1. Ti8CO4 (No. 115), neutral vacant Ti site (next to 3 O), 26-atom supercell: r²SCAN electronic density of states near the Fermi level (within about 0.4 eV) 0.606 states/eV per atom
2. HfAs (No. 160), neutral C in an interstitial position, 28-atom supercell: optB86b-vdW electronic density of states near the Fermi level (within about 0.4 eV) 0.309 states/eV per atom